Calculated properties

Compound & Symmetry & Theory & Alloy formation enthalpy from the I4/mmm parent compounds LuNi2B2C and LuFe2B2C [meV atom⁻¹] \\
\hline
LuFeNiB2C & I-4m2 & PET-OMat-S (machine-learned potential) & 27.40 \\